According to HSE06+D3(BJ), rhombohedral magnesium aluminum selenide MgAl2Se4 (R-3m) (in the unit cell of MgAl2S4) has a calculated band gap of 2.2 eV. According to HSE06 hybrid DFT, rhombohedral Mg5S2SeTe2 (R3m) has a calculated band gap of 2.4 eV. At the HSE12 level, orthorhombic platinum germanide PtGe2 (Pnnm) (uniaxial ε_[001] = +3.6%, ε⊥ = 0) shows a calculated band gap of 0.0 eV. When unstrained PtGe2 (Pnnm) is measured, the band gap is 0 eV (metallic, no gap). According to HSE06 hybrid DFT, rhombohedral ScF3 (R-3c) has a calculated band gap of 8.9 eV. At the HISS level, tetragonal V-Cr compound V7Cr (P-4m2) shows a calculated band gap of 0.0 eV. At the HSE06 hybrid DFT level, CsKLi2Te2 (P4mm) shows a calculated band gap of 2.9 eV. At the HSE06 hybrid DFT level, monoclinic MgGeP2O8 (C2/m) (under uniaxial strain of -2% in the [001] direction) shows a calculated band gap of 5.5 eV. According to HSE06 hybrid DFT, rhombohedral barium mercury oxide Ba2HgO3 (R-3m) has a calculated band gap of 3.5 eV. At the r2SCAN meta-GGA level, Ag2BiGaS4 (I-4) (on the lattice of Ag2BiGaSe4) shows a calculated band gap of 1.7 eV. According to rSCAN, cubic palladium platinum antimonide PdPtSb (F-43m) has a calculated band gap of 0.0 eV. At the HSE12s level, tetragonal Hg2SnGeAs4 (I-42m) shows a calculated band gap of 0.0 eV. According to HISS+SOC, rhombohedral Pb3Zn2SeTe4 (R3m) has a calculated band gap of 0.7 eV. According to HSE06 hybrid DFT, trigonal Mg2Hg2SSe3 (P3m1) ((10-10) biaxial strain, ε = -1%) has a calculated band gap of 0.9 eV. According to sX-LDA, cubic barium tin lead oxide Ba2SnPbO6 (Fm-3m) has a calculated band gap of 1.3 eV. According to DFT (PBEsol), monoclinic tantalum aluminum silicide Ta3Al2Si4 (C2) has a calculated band gap of 0.0 eV. According to GLLB-SC, HgZn2S3 (Imm2) has a calculated band gap of 2.0 eV.